Q: What does r²SCAN with semicore states give for an O atom (bonded to 3 In and 1 Zn at 2.04 to 2.23 Å) in amorphous phase of InGaZnO4 (270 K/ps quench) (defect-free, quenched sample 6) (remark: such values missed their lab check; a learned potential made the glass)?
A: The ¹⁷O quadrupolar coupling constant C_Q is -3.57 MHz.

Q: What does r²SCAN+rVV10 give for the reaction BH3 → BH2* + H* (dissociative adsorption) on bare W(110) (1.13 nm² cell)?
A: The zero-point energy correction to the activation energy from the adsorbed state is -0.09 eV, the difference in zero-point energy between the transition state and the separated reactants is -0.02 eV, the ΔZPE_ads before reaction is 0.07 eV and the zero-point correction to ΔE_rxn, from the separated reactants to the product is 0.00 eV.

Q: What does r²SCAN give for substitutional carbon on the oxygen site in beta-gallium oxide (on the 4i site with 3 Ga neighbours at a mean 1.87 Å)?
A: The μ_C in the PAW sphere at defect charge state q = +3 is 0.22 μ_B, the μ_C in the PAW sphere at defect charge state q = +1 is 0.34 μ_B and the μ_C in the PAW sphere at defect charge state q = -1 is 0.43 μ_B.

Q: What does B2GP-PLYP-D3(BJ)//ωB97X-D3(BJ) give for the gas-phase dissociative ionization e⁻ + RhCp(CO)(NMe3) → RhCp(CO) + NMe3⁺ + 2 e⁻ (remark: not checked against measurements; a ground state's spin is unsure)?
A: The Eth (thermochemical, 0 K) is 9.29 eV.

Task: estimate the PBEsol ΔSCF on HSE06 geometries result for a Si atom (bonded to 1 O at 1.67 Å, 2 Si at 2.38 to 2.50 Å and 1 Ge at 2.46 Å; 1.3 Å from the defect's centre; 0.2 Å into the Si0.75Ge0.25 from the Si0.75Ge0.25/SiO2 interface at the channel's upper face) at an O vacancy (charge 0; at the Si0.75Ge0.25/SiO2 interface at the channel's upper face) in a stack of HfO2/SiO2 on Si0.75Ge0.25(001) strained to Si (remark: atoms' shifts narrowly missed their lab check; one small model of the interface; the alloy is an ordered stand-in; the frozen core made Si's shifts 12% too large in test molecules).
Answer: Si 2p core-level shift (CLS) from the mean binding energy inside the Si0.75Ge0.25 in the absence of the defect 1.16 eV, Si 2p ΔBE (initial-state part, ref. mean BE inside Si0.75Ge0.25 without the defect) 0.96 eV and final-state contribution to the Si 2p binding-energy shift relative to the mean line inside defect-free Si0.75Ge0.25 0.20 eV

Task: estimate the rev-vdW-DF2 result for SiHF(ads) → SiF(ads) + H(ads) on Ni-terminated δ-Ni2Si(100) (axes b < a < c) (remark: not checked against measurements).
Answer: ΔE_rxn (species adsorbed separately) 0.16 eV

Task: estimate the r²SCAN+rVV10 result for the removal of one surface atom as Ge(g) on bare Si0.5Ge0.5(100), with buckled dimers (p(2×2)) (1.23 nm² cell) (remark: not checked against measurements; an upper bound; one random arrangement of the alloy).
Answer: energy required for removal at the least strongly held site found, any ligands being taken from the surface 5.24 eV

Q: What does PBEsol ΔSCF on r²SCAN geometries give for a pair made of substitutional magnesium on the silicon site and substitutional phosphorus on the silicon site in beta-silicon nitride [P63/m, hexagonal] (charge -1, atom: P with 4 N at 1.57 to 1.68 Å, part of the defect) (remark: such values missed their lab check, which had only other elements)?
A: The P 2p binding energy minus that of phosphorus substituting for silicon in charge state +1 is -1.38 eV.

Q: What does PBEsol ΔSCF on r²SCAN+rVV10 geometries give for a Cl atom (in Cl2Zr; bonded to Zr; accepting an H bond from O) of the adsorbed product of the step O-H* + O-ZrCl3* → (O)2ZrCl2* + HCl (earlier: ZrCl4 binds at O-H and loses Cl as HCl) on α-Al2O3 (0001) (hydroxylated, bridging OH: 15.3 nm⁻²) (coverage 0.73 per nm²) (remark: its lab check passed, but had no case like this; the product may have lower forms)?
A: The Cl 2p3/2 binding energy (referenced to the vacuum level of the adsorbate-free surface, calibrated to one measured line) is 202.73 eV.

Q: What does HSE06 + Boltzmann transport with a constant mean free path give for the Sc-Pd-Sn compound ScPdSn [P-62c, hexagonal] (r2SCAN structure) (remark: the same calculation in r2SCAN missed its lab check; a component's sign depends on the scattering that is assumed; so anisotropic that a polycrystal's value can lie far from the mean)?
A: The ordinary Hall coefficient R0 at 295 K in a weak field parallel to a (negative for electron-like carriers) is -0.895 ×10⁻¹⁰ m³/C, the low-field ordinary RH (295 K, H ∥ c) is -1.47 ×10⁻¹⁰ m³/C and the directionally averaged low-field Hall coefficient R0 at T = 295 K is -1.09 ×10⁻¹⁰ m³/C.

Q: What does r²SCAN give for interstitial oxygen in amorphous indium gallium zinc oxide (In:Ga:Zn = 3:2:1) (charge -1, with O bonded to In at 2.08 Å, In at 2.16 Å, In at 2.25 Å) (remark: a learned potential made the glass)?
A: The QTAIM charge of that O atom is -1.02 e.

Q: What does r²SCAN+rVV10 give for the reaction O-H* + PH2(tBu) → O-PH(tBu)* + H2 (PH2(tBu) = (tert-butyl)phosphine) on a-SiO2 with an OH site density of 4.1 sites/nm² (1.45 nm² cell) (remark: not checked against measurements; one patch of a glass that a learned potential made; the slab has a lower form)?
A: The reaction energy from the separated reactants to the adsorbed products is -0.45 eV, the overall energy change of reaction from isolated reactants to isolated products is -0.39 eV and the reaction energy for desorption of the gaseous product is 0.07 eV.